Ca3Zn5S7Se (space group #156) | PBEsol | hole mass (harmonic mean over directions): 0.447 m_e